Calculated properties

| Formula | Case | Method | Remark | Isotropic ²⁷Al hyperfine coupling a [MHz] | Axial ²⁷Al hyperfine coupling b (A∥ = a + 2b) [MHz] |
|---|---|---|---|---|---|
| AlN | Sc_Al–Hf_Al complex, charge -1, spin 1, about Cs symmetry, nucleus: Al with 4 N at 1.80 to 1.91 Å, 3.2 Å from the atom with the most spin, mean of 2 alike | PBEsol on HSE06 geometries | the isotropic part lacks core polarization | 13.2 | 0.67 |